DFT results

clean TiN(100), reaction [C7H6O]* + Mo(CO)6 → [C7H6O]Mo(CO)5* + CO at a full inhibitor layer of benzaldehyde (bound by benzaldehyde → benzaldehyde*; 2.2 per nm²), 1.78 nm² cell, gas at 10 Pa by transition-state theory on rev-vdW-DF2//r²SCAN+rVV10 (remark: not checked against measurements; a higher saddle may lie on the way; its electronic state is in doubt; no saddle was found; other bonds change too; the products lie above the transition state; with estimated vibrations) -> log10(r_net / s⁻¹) per site at 150 °C, competing reactions neglected -6.3, log10(r_net / s⁻¹) per site at 250 °C, competing reactions neglected -5.4, log10(r_net / s⁻¹) per site at 350 °C, competing reactions neglected -4.8
a-HfO2 slab with 6.7 surface OH per nm², reaction O-[C4H12NSi]* + Hf(OiPr)4 → O-Hf(OiPr)3* + [C4H12NSi]OiPr (Hf(OiPr)4 = tetraisopropoxohafnium) at a full inhibitor layer of bis(dimethylamino)dimethylsilane (bound by SiMe2(NMe2)2 + H* → SiC4H12N* + C2H7N; 1.7 per nm²), less one molecule per cell,, 1.19 nm² cell, gas at 10 Pa by transition-state theory on HSE06-D3(BJ)//r²SCAN+rVV10 (remark: not checked against measurements; crowded by its periodic images; one patch of a glass that a learned potential made; with estimated vibrations) -> log10(r_net / s⁻¹) per site at 150 °C, competing reactions neglected -6.6, log10(r_net / s⁻¹) per site at 250 °C, competing reactions neglected -3.8, log10(r_net / s⁻¹) per site at 350 °C, competing reactions neglected -4.3
clean Ru(0001), reaction HfCp2Me2 → C12H15Hf* + H* (by C-H scission; HfCp2Me2 = bis(cyclopentadienyl)dimethylhafnium) at a full inhibitor layer of aniline (bound by aniline → C6H6N* + ½ H2; 1.9 per nm²), 1.57 nm² cell by r²SCAN+rVV10 (remark: not checked against measurements) -> apparent activation energy relative to the separated reactants -0.55 eV, barrier height measured from the adsorbed state 0.39 eV, E_TS(inhibited) − E_TS(uninhibited), each at its best site 0.84 eV, ΔE, separated reactants → adsorbed products -1.32 eV
clean Cu(110), MoCl5 adsorbed on a full inhibitor layer of aniline (bound by aniline → C6H6N* + ½ H2; 3.7 per nm²), less one molecule per cell,, 1.08 nm² cell, gas at 10 Pa by transition-state theory on optB88-vdW//r²SCAN+rVV10 (remark: not checked against measurements; with estimated vibrations) -> log10 of the equilibrium fractional coverage by the intact molecule at 400 °C, ignoring reactions 0.0
α-cristobalite SiO2(101) with 4.9 NH2 per nm², reaction N-H* + Ru(tmm)(CO)3 → N-Ru(CO)3(tmm·H)* (Ru(tmm)(CO)3 = tricarbonyl(trimethylenemethane)ruthenium), 1.63 nm² cell, gas at 10 Pa by transition-state theory on HSE06-D3(BJ)//r²SCAN+rVV10 (remark: r2SCAN+rVV10 missed its lab check on sticking probabilities; a lower path may exist; the product can fall back, so it assumes a further step that takes 1 s; the slab has a lower form; the surface is metastable, as it has a lower form; with estimated vibrations) -> log10(r_net / s⁻¹) per site at 150 °C, competing reactions neglected -11.5, log10(r_net / s⁻¹) per site at 250 °C, competing reactions neglected -11.9, log10(r_net / s⁻¹) per site at 350 °C, competing reactions neglected -12.2, log10(r_net / s⁻¹) per site at 450 °C, competing reactions neglected -12.4
clean Mo(110), reaction Mo(cht)(CO)3 → Mo(cht)(CO)2* + CO* (Mo(cht)(CO)3 = tricarbonyl(cycloheptatriene)molybdenum) at a full inhibitor layer of acetic acid (bound by AcOH → C2H3O* + O* + ½ H2; 3.9 per nm²), less one molecule per cell,, 1.54 nm² cell by optB88-vdW//r²SCAN+rVV10 (remark: not checked against measurements; a higher saddle may lie on the way) -> apparent activation energy relative to the separated reactants -1.12 eV, barrier height measured from the adsorbed state 0.36 eV, E_TS(inhibited) − E_TS(uninhibited), each at its best site 3.53 eV
bare W(110), SiH3(NSi2H6) adsorbed on a full inhibitor layer of aniline (bound by aniline → C6H6N* + ½ H2; 2.7 per nm²), less one molecule per cell,, 1.48 nm² cell, gas at 10 Pa by transition-state theory on r²SCAN+rVV10 (remark: not checked against measurements; with estimated vibrations) -> log10 of the equilibrium fractional coverage by the intact molecule at 250 °C, ignoring reactions 0.0
bare CoSi2(111), ending in a Si-Co-Si trilayer, MoCl5 adsorbed on a full inhibitor layer of aniline (bound by aniline → C6H6N* + H*; 3.6 per nm²), less one molecule per cell,, 1.10 nm² cell by transition-state theory on optB88-vdW//r²SCAN+rVV10 (remark: not checked against measurements; with estimated vibrations) -> Arrhenius activation energy for molecular desorption (400 °C) 1.95 eV, log10 of the rate coefficient for molecular desorption in s⁻¹ at 250 °C 0.1, log10 of the rate coefficient for molecular desorption in s⁻¹ at 400 °C 4.3, log10 of the rate coefficient for molecular desorption in s⁻¹ at 550 °C 6.9